formula; space group; system; theory; remark; result
α-cristobalite SiO₂(101) with a single-silanol surface concentration of 4.9 × 10¹⁴ cm⁻²; -; "reaction O-Si(OEt)3* + NH2 → O-Si(OEt)2(OCHMe)* + NH3 (hydrogen abstraction by a radical; following O-H* + Si(OEt)4 → O-Si(OEt)3* + EtOH; the grafted Si is bonded to one O of the surface), calculated in a cell of 1.63 square nanometers"; r2SCAN+rVV10; -; "highest occupied level of the slab relative to the vacuum level before the reaction -7.14 eV; pre-reaction slab LUMO (vs. vacuum) -1.09 eV; change in outward dipole moment per cell from the initial surface to the transition state -0.24 e Å"
diamond cubic Si; -; (Bi_Si + Au_Si) complex, charge -1, spin 1/2, about C1 symmetry, nucleus: Bi with 3 Si at 2.62 Å and 1 Au at 2.78 Å, part of the defect, 3.81 Å from the atom with the most spin; DD-PBE0 on HSE06 geometries; -; local spin population from Voronoi analysis 0.007 electrons
amorphous gallium zinc oxide with an atomic Ga:Zn ratio of 2:1; -; "O atom (of a hydroxyl; neighbours Zn at 1.98 Å (which has 4 O), Ga at 2.03 Å (5 O); H at 0.968 Å; 0.97 Å from the defect) at interstitial H (charge +1; as a hydroxyl; nearest metals Zn at 2.3 Å, Ga at 2.4 Å, Zn at 2.8 Å, Ga at 3.0 Å and Ga at 3.1 Å)"; LAK with a full core hole on r2SCAN geometries; "such values missed their lab check; a learned potential made the glass"; "shift in the O K-edge absorption threshold with respect to the same atom without the defect 1.04 eV; O K-edge XAS centroid shift vs. the same atom in the defect-free structure 0.39 eV"
Hg_Al at the fcc Al Σ9 (221)[1-10] symmetric tilt grain boundary; -; Hg boundary coverage Γ = 1/(0.48 nm²), extension normal to the boundary at 0 K with the in-plane lattice clamped, bicrystal with 80 sites, least width 5.6 Å and 14 Å between adjacent boundaries; r2SCAN; "not checked against measurements; a rearranged structure's, as it gave way in part first, so it may depend much on the loading steps; usually a few % past an instability"; theoretical tensile strength from the maximum of the normal stress–strain curve 7.6 GPa
Fe_2 cluster adsorbed on Rh(111); -; lowest-energy flat-lying configuration; PBEsol; -; "shortest Fe-Fe distance in the cluster 2.58 Å; distance to the nearest surface Rh atom 2.35 Å; cluster charge by Bader (QTAIM) partitioning 0.82 e; cluster net spin magnetic moment from Hirshfeld analysis 6.6 Bohr magnetons; E_adh (vs. isolated cluster at its as-adsorbed geometry, positive if bound) 7.57 eV"
layered hexagonal AlN alloyed with Zn and Ti (16.7% and 16.7% of the cation sublattice, respectively), flat layers imposed; -; +1% biaxial strain relative to the wurtzite phase's (0001) plane, one Al₃₂Zn₈Ti₈N₄₈ SQS cell; LDA; the same calculation in HSE06 missed its lab check; calculated energy band gap (counting any defect levels) 0.1 eV
HfZrO4; Pc; Ga on Hf's site next to Ta on Hf's site, polar orthorhombic phase, Hf and Zr in alternate (001) planes, charge +1, spin 1/2, about C1 symmetry, nucleus: Zr with 7 O at 2.01 to 2.35 Å, 2.35 Å from the atom with the most spin; DD-PBE0 on HSE06 geometries; "a lower, rearranged state exists; the isotropic part is numerically unsure by about 3 MHz; the isotropic part lacks core polarization"; isotropic component of the ⁹¹Zr hyperfine tensor 5.01 MHz
S impurity diffusion in bulk bcc-Mo; -; -; r2SCAN; this method missed its lab check; "substitutional S energy relative to the most stable S site there 0.00 eV; S interstitial(cy) energy relative to the S ground-state configuration there 2.59 eV"
bare Pd(111); -; ordered monolayer of the amine C12H27N (R-NH2 → RNH2*, R = dodecyl), 5.09 molecules per nm², 1 per cell; r2SCAN+rVV10 on rev-vdW-DF2 geometries; "this kind of calculation missed its lab check; r2SCAN+rVV10's magnetism here may be an artefact; such changes were mostly too negative"; ΔWF upon coating -3.24 eV
Ir(111)-(2×2) with 0.25 ML of O in fcc sites; -; "C atom (bonded to 3 H and C; C-C 1.53 Å) of intact adsorbed tBuNH2, areal coverage of 0.98 per square nanometer"; r2SCAN ΔSCF on r2SCAN+rVV10 geometries; "its lab check passed, but had no case like this; the hole is probably overscreened in this small cell"; binding energy of the C 1s photoemission line (zero at the Fermi level, calibrated using one measured line) 284.93 eV
gaseous MoCl2(CO); -; name: carbonyldichloromolybdenum; binary-encounter-Bethe (BEB) theory on G0W0 levels//ωB97X-D3(BJ); "not checked against measurements; a ground state's spin is unsure"; "peak value of the total electron ionisation cross-section Q_ion 15.4 Å²; incident electron energy at maximum ionization cross section 72 eV"
a free-standing (001) film of 6 cation layers cut from brookite (Pbca) TiO2; -; indexed on a 9.2 × 5.4 × 5.1 Å cell, with 1 × (O replaced by 2 Cl) on each face per 50 Å² cell; one-shot HSE06 on r2SCAN+rVV10 orbitals and geometries; "not checked against measurements; one-shot gaps come out too wide in this compound; the k-mesh can miss a band edge"; average bulk-based EA of the two surfaces 4.98 eV